DFT results

compound & system & method & Zr self-force constant (same in all directions) [eV/Å²] \\
\hline
cubic aluminum antimonide & Al-site Zr, q = +1 & DFT-PBEsol & 10.2 \\